DFT results

* anatase TiO₂:Al,Ta (2 Al and 2 Ta at Ti sites, 8-formula-unit cell), lowest arrangement found, stress-free, space group C222, the ideal anatase cell's axes a ≤ b, single domain at 0 K and fixed strain: r2SCAN+rVV10 with PBEsol's Born charges and ε∞ (remark: this method missed its lab check) minimum eigenvalue of the total (electronic + ionic) dielectric tensor 19.3, second-largest principal static dielectric constant 28.6, largest principal static dielectric constant 32.5
* the gas-phase dissociative electron attachment e⁻ + HfCl3(OtBu) → HfCl3 + OtBu⁻: ωB97M-V//ωB97X-D3(BJ) (remark: not checked against measurements) Eth (thermochemical, 0 K) 3.75 eV
* rutile tin(IV) oxide, nitrogen atom occupying an oxygen lattice site, neutral, 1 unpaired electron, 1e20 defects/cm³, averaged over directions: r2SCAN + T-matrix and Boltzmann transport (remark: this method missed its lab check; leaves out scattering by the defect's spin or reorientation) κL (300 K, boundary MFP 20 nm) 11.8 W/m-K, κL (300 K, boundary MFP 100 nm) 23.1 W/m-K, κL (300 K, boundary MFP 1000 nm) 36.6 W/m-K
* hydroxylated monoclinic HfO₂(1̄11) surface (2.3 terminal OH/nm², 2.3 bridging OH/nm²), C atom (bonded to F and 2 C, and to Hf of the surface) of intact adsorbed hexafluorobutadiene, coverage 0.76 per nm²: PBEsol ΔSCF on r2SCAN+rVV10 geometries (remark: its lab check passed, but had no case like this; a bond of the surface opens) binding energy Eb of the carbon 1s level with respect to the vacuum level of the surface without adsorbates (calibrated to one measured line) 290.92 eV
* Ga vacancy near the pseudomorphic Al₀.₅Ga₀.₅N/GaN(0001) interface, 6.0 Å into the Al0.5Ga0.5N from interface 2, the N face, (000-1), of GaN against Al0.5Ga0.5N, at a site bonded to 4 N: r2SCAN (remark: one site in one model; the defect moves or rebonds away from this site; a broken-symmetry spin state; the same calculation in HSE06 missed its lab check) Hubbard U of the defect level, U_eff, with q = +2 as the middle charge state -1.02 eV, Hubbard U of the defect level, U_eff, with q = +1 as the middle charge state 0.62 eV
* gas-phase protolysis Pt(CH3)3Cp + HCOOH → Pt(HCOO)(CH3)2Cp + CH4: ωB97M-V//ωB97X-D3(BJ) (remark: this method missed its lab check on activation energies) activation enthalpy at 298 K relative to the separated reactants on the singlet surface 125.2 kJ mol⁻¹
* glassy InGaZnO₄, O atom (bonded to 1 In, 2 Ga and 1 Zn; 2.78 Å from the defect) at interstitial H (charge -1; as a hydroxyl; nearest metals Zn at 2.3 Å, Ga at 2.3 Å, In at 2.6 Å, Ga at 2.7 Å and Ga at 3.2 Å): LAK on r2SCAN geometries (remark: such values missed their lab check; a learned potential made the glass; it may ionize in a larger cell; metals trap two of the electrons, and in HSE06 such forms are almost never as stable as charge +1; includes a lasting rearrangement of the glass) NQCC C_Q for ¹⁷O -1.81 MHz
* AlCl₂I on Al-terminated θ-CuAl₂(001): rev-vdW-DF2 (remark: this method missed its lab check) adsorption energy E_ads (negative = bound) -1.99 eV, formation energy (reference phases: Al(s), HCl(g), HI(g), H₂(g)) -4.89 eV
* the gas-phase reaction AlH(N(CH3)2)2 → Al(N(CH3)2)2 + H: r2SCAN+rVV10//PBE0-D3(BJ) (remark: not checked against measurements) ΔH_rxn at 298 K 346.1 kJ mol⁻¹
* amorphous In-Zn mixed oxide with a molar In-to-Zn ratio of 1:3, O atom (bonded to 2 In and 1 Zn; to 2 In and 2 Zn without the defect; 1.49 Å from the defect) at interstitial H (charge -1; as a hydroxyl; nearest metals Zn at 2.2 Å, Zn at 2.3 Å, Zn at 2.4 Å, Zn at 2.6 Å and In at 2.8 Å): HSE06 on r2SCAN geometries (remark: such values missed their lab check; a learned potential made the glass; it may ionize in a larger cell; metals trap two of the electrons, and in HSE06 such forms are almost never as stable as charge +1) NQCC C_Q for ¹⁷O 4.54 MHz
* gas-phase reaction CrBr4 → CrBr3 + Br: ωB97M(2)//PBE0-D3(BJ) bond dissociation energy at 298 K (as an enthalpy) 233.2 kJ mol⁻¹
* H₃O⁺-assisted hydrolysis of Si(OH)₂F–OSiH₃ (a cluster mimicking SiO₂) at the Si–O bond in water, 4 further explicit waters, etchant at 1 mol/L, associative path: r2SCAN-D4/SMD//B3LYP-D4 (remark: this method missed its lab check; in ωB97M-V/SMD it lies below a neighboring minimum, so is no barrier from that side; probably too high, as the hydronium must stay beside the bond) G_rel of the 2nd TS (H transfer, 25 °C, reference: reactants at infinite separation) 48.7 kJ mol⁻¹